Simulation summary

- TaZr2N3 [I4/mmm]: DFT-PBEsol DOS within ~0.2 eV of E_F 0.352 states/eV per atom